{"compound": "Ag1 Ni2 Ti2", "space_group": "P4/mbm, tetragonal", "method": "r²SCAN", "volume [Å³/atom]": 14.1}
{"compound": "Li3 Mg1 Ni3 O8", "space_group": "P1, triclinic", "method": "r2SCAN+U", "volume [Å³/atom]": 8.9}
{"compound": "Ca5AgGa2", "space_group": "I4/mcm", "method": "r²SCAN", "volume [Å³/atom]": 29.4}
{"compound": "Ge2 Ir1 Rh1", "space_group": "P2_1/m, monoclinic", "method": "r²SCAN", "volume [Å³/atom]": 15.4}
{"compound": "WRe3Be8", "space_group": "P3m1", "method": "r²SCAN", "volume [Å³/atom]": 9.9}
{"compound": "LaZn3Ga4", "space_group": "P4/mmm", "method": "r²SCAN", "volume [Å³/atom]": 18.7}
{"compound": "Ru6 Sc5 Zr1", "space_group": "Immm, orthorhombic", "method": "r²SCAN", "volume [Å³/atom]": 16.4}
{"compound": "Sc1 Te1 Y2", "space_group": "Amm2, orthorhombic", "method": "r2SCAN+rVV10", "volume [Å³/atom]": 27.4}